Calculated properties

At the r2SCAN+rVV10 level, the reaction Sn-O + HBr → Sn-Br + H-O of one molecule with one Sn-O bond in SnO2 glass (for one 2.05 Å Sn–O linkage taken as typical, its attacked Sn starting with 6 bonds to O and its outgoing O with 3 to Sn at 102° and 130° to the linkage, once the molecule has reacted) (remark: a learned potential made the glass; other bonds change too) shows a distance from the attacked Sn to the leaving O of 3.24 Å, a distance from the attacked Sn to the molecule's Br of 2.64 Å, a distance from the molecule's Br to the transferred H of 3.05 Å and a distance from the leaving O to the transferred H of 1.02 Å.